First-principles data

We ran r²SCAN on Al substituting for Ti complexed with F substituting for O in rutile titanium dioxide [P4₂/mnm] (charge state 0) (remark: such values missed their lab check) and found that its initial-state O 1s core-level shift (CLS) in binding energy vs. pristine bulk, mean over 2 atoms 3.7 Å from the defect centre is -0.01 eV, its initial-state O 1s BE shift vs. pristine bulk (one atom, 4.2 Å from defect center) is 0.25 eV and its initial-state O 1s BE shift vs. pristine bulk (one atom, 4.7 Å from defect center) is 0.18 eV.